Simulation summary

According to LDA, an As atom occupying a Se lattice site (As_Se) (site 1 of 5) in Mo₂Nb₂S₃Se₅ (Cm, #8) (1/15 substitution) (remark: doubtful: it includes the strain energy of another functional's geometry) has a substitution energy of 1.46 eV.